Crystal  Symmetry  Method  Remark  Hole effective mass (harmonic mean over directions) [m_e]
InPO4  I-4  r2SCAN  doubtful  4.328